Computed values

According to LAK on r2SCAN geometries, an In atom (neighbours O at 2.04, 2.06, 2.20 and 2.25 Å; nearest metal In at 3.26 Å; 2.31 Å from the defect) with the most spin in its sphere at an O vacancy (charge +1; the missing O was bonded to 3 In; nearest metals In at 2.1 Å, In at 2.3 Å, In at 2.5 Å, Ga at 3.2 Å and Zn at 3.6 Å) in amorphous InGaZnO4 of low density (4.75 g/cm³) (remark: not checked against measurements; a learned potential made the glass; it may ionize in a larger cell; the isotropic part lacks core polarization; this form is never the stable one in HSE06) has a ¹¹⁵In isotropic hyperfine coupling constant of 1400 MHz, a smallest-magnitude principal value of the ¹¹⁵In hyperfine tensor of 1385 MHz, an intermediate-magnitude principal value of the ¹¹⁵In hyperfine tensor of 1389 MHz and a ¹¹⁵In HFCC (largest-magnitude principal component) of 1427 MHz.
According to LAK on r2SCAN geometries, an In atom (neighbours O at 2.08, 2.08, 2.09, 2.16 and 2.27 Å; nearest metal Zn at 2.96 Å; 4.05 Å from the defect) at interstitial H (charge 0; as H on metal; nearest metals Zn at 1.8 Å, Ga at 2.5 Å, Ga at 2.9 Å, Ga at 3.0 Å and Ga at 3.1 Å) in amorphous phase of In-Ga-Zn-O with 1:2:1 cation stoichiometry (remark: a learned potential made the glass; the isotropic part lacks core polarization; this form is never the stable one in HSE06) has a ¹¹⁵In isotropic hyperfine coupling constant of -18.7 MHz, a smallest-magnitude principal value of the ¹¹⁵In hyperfine tensor of -18.0 MHz, an intermediate-magnitude principal value of the ¹¹⁵In hyperfine tensor of -18.7 MHz and a ¹¹⁵In HFCC (largest-magnitude principal component) of -19.4 MHz.
According to LAK on r2SCAN geometries, an In atom (neighbours O at 2.15, 2.15, 2.15, 2.16 and 2.17 Å; nearest metal Zn at 2.94 Å; 4.52 Å from the defect) at an O vacancy holding one H (charge 0; as H on metal; the missing O was bonded to 2 In and 1 Zn; nearest metals Zn at 1.8 Å, In at 2.1 Å, In at 2.4 Å, Zn at 2.9 Å and Ga at 3.6 Å) in amorphous phase of In-Ga-Zn-O with 2:1:2 cation stoichiometry (remark: not checked against measurements; a learned potential made the glass; the isotropic part lacks core polarization; this form is never the stable one in HSE06) has a ¹¹⁵In isotropic hyperfine coupling constant of 33.3 MHz, a smallest-magnitude principal value of the ¹¹⁵In hyperfine tensor of 32.5 MHz, an intermediate-magnitude principal value of the ¹¹⁵In hyperfine tensor of 33.3 MHz and a ¹¹⁵In HFCC (largest-magnitude principal component) of 34.2 MHz.